{"formula": "2H β-gallium(II) selenide", "case": "2D sheet, 1-layer slab", "lab value": "GaSe (phase not stated): electron affinity 3.35 eV", "xc": "optB86b-vdW", "electron affinity [eV]": 3.92}
{"formula": "table salt", "case": "(110)-oriented surface, t_film = 11.9 Å", "lab value": "NaCl (Fm-3m): electron affinity 0.5 eV", "xc": "revPBE", "electron affinity [eV]": 1.65}